a shorted capacitor of polar (Pca21) ZrO2 (001) on Ti-ended TiN(111) and under Mo(110) (8 cation planes thick, rock-salt TiN and bcc Mo strained to fit the film, abrupt single-domain model, polarization counted from cubic fluorite, at the bottom electrode) was studied in RPBE on r²SCAN+rVV10 geometries (remark: the same calculation in r2SCAN+rVV10 missed its lab check; a band edge is near the Fermi level in r2SCAN+rVV10, so carriers may spill into the film; electrons in the film probably pin an interface's barrier; includes any change in the interface's bonding), where its Φ<sub>n</sub>(P away from electrode) − Φ<sub>n</sub>(P toward electrode) equals 0.56 eV.
an orthorhombic (Pca2_1) HfO<sub>2</sub>(111) ferroelectric capacitor with Ru(0001) electrodes at zero bias (6 cation planes thick, hcp Ru strained to fit the film, abrupt single-domain model, polarization counted from cubic fluorite, with 1/2 O added for each outermost cation at its top interface, at the top electrode) was studied in PBEsol on r²SCAN+rVV10 geometries (remark: the same calculation in r2SCAN+rVV10 missed its lab check; includes any change in the interface's bonding), where its Φ<sub>n</sub>(P away from electrode) − Φ<sub>n</sub>(P toward electrode) equals -0.11 eV.
Within r²SCAN+rVV10, a shorted capacitor of tetragonal (P4mm) PbZr0.5Ti0.5O3 (001) between Rh(001) electrodes (17 cation planes thick, ending in PbO, ordered alloy, fcc Rh strained to fit the film, single domain) (remark: this method missed its lab check; the electrode is strained by up to 6.0%; an interface reacted; includes any change in the interface's bonding) is found to have a Φ<sub>n</sub>(P away from electrode) − Φ<sub>n</sub>(P toward electrode) of -0.08 eV and an effective electrode screening length (λ<sub>eff</sub>) of -0.004 Å.
a wurtzite Al<sub>0.67</sub>Sc<sub>0.33</sub>N(0001) capacitor with short-circuited Mo(110) electrodes (8 cation planes thick, ordered alloy with zigzag chains of the rarer cation, bcc Mo strained to fit the film, single domain, with In in place of all the outermost cations at its top interface, at the top electrode) was studied in PBEsol with a finer k-mesh on r²SCAN+rVV10 geometries (remark: the same calculation in r2SCAN+rVV10 missed its lab check; an interface reacted; includes any change in the interface's bonding), where its Φ<sub>n</sub>(P away from electrode) − Φ<sub>n</sub>(P toward electrode) equals 0.33 eV.